{"compound": "tetragonal titanium aluminum nitride (TiAlN2)", "space_group": "I41/amd, tetragonal", "system": "He at a vacancy trap on the N sublattice, He with 2 Ti + 1 Al + 3 N neighbours", "method": "RPBE on rescaled r²SCAN geometries", "remark": "not checked against measurements", "binding energy of interstitial He to the vacancy (positive if they attract, without zero-point energy) [eV]": 1.39, "binding energy of interstitial He to the vacancy (positive if they attract, with zero-point energy from r2SCAN) [eV]": 1.43}
{"compound": "tetragonal niobium trialuminide", "space_group": "I4/mmm, tetragonal", "system": "He at a vacancy trap on the Nb sublattice, He in 12-fold Al coordination", "method": "r²SCAN+rVV10 on rescaled r²SCAN geometries", "remark": "not checked against measurements", "binding energy of interstitial He to the vacancy (positive if they attract, without zero-point energy) [eV]": 2.90, "binding energy of interstitial He to the vacancy (positive if they attract, with zero-point energy from r2SCAN) [eV]": 2.93}
{"compound": "cubic tantalum", "space_group": "Im-3m, cubic", "system": "He–vacancy complex, He in 14-fold Ta coordination", "method": "RPBE on rescaled r²SCAN geometries", "remark": "not checked against measurements", "binding energy of interstitial He to the vacancy (positive if they attract, without zero-point energy) [eV]": 1.76, "binding energy of interstitial He to the vacancy (positive if they attract, with zero-point energy from r2SCAN) [eV]": 1.81}